DFT results

W on Ga's site with added H near the interface of amorphous SiO2 on β-Ga2O3(-201), β-Ga2O3, 2.6 Å from interface 1 | DFT-r2SCAN (remark: one site in one model; includes a wider rearrangement of the stack; its depth differs with its charge; not checked against measurements) | binding energy (positive if bound) relative to interstitial H 5.2 Å into the β-Ga2O3 (Fermi level at the CBM of β-Ga2O3): 0.69 eV